First-principles data

- polar o-HfO2 with 3.12% of the cations replaced by Ca and 1.56% of the O sites left vacant as compensation, +2% biaxial strain relative to the polar phase's (111) plane, lowest-energy orientation for this phase, one Hf31CaO63 SQS cell: r2SCAN+rVV10 (remark: not checked against measurements) ΔE relative to the polar Pca2_1 film 0.0 meV per formula unit
- P21/c Hf0.5Zr0.5O2 with 6.25% of the cations replaced by Gd, charge-balanced by O vacancies at 1.56% site concentration, -1% biaxial strain relative to the polar phase's (001) plane, lowest-energy orientation for this phase, one Hf15Zr15Gd2O63 SQS cell: DFT (PBEsol) (remark: not checked against measurements) ΔE relative to the polar Pca2_1 film -29.2 meV per formula unit